compound, case, functional, remark, log10 of the ratio of the uptake rate on Mo(110) to that on SiO2 at 250 °C
bare Mo(110) versus amorphous SiO2 with 4.1 OH per nm², "initial uptake of MoCl5 after the inhibitor trimethoxy(phenyl)silane (100 Pa; a full layer wherever it stays), precursor at 10 Pa", transition-state theory on optB88-vdW//r²SCAN+rVV10 (no better than guessing on published processes), "r2SCAN+rVV10 missed its lab check on sticking probabilities; first steps on ideal surfaces, not a film's selectivity; one patch of a glass that a learned potential made; the slab has a lower form; this approach missed its lab check on selectivity; uptake on Mo(110) may be too high; uptake on SiO2 may be too low", 5.6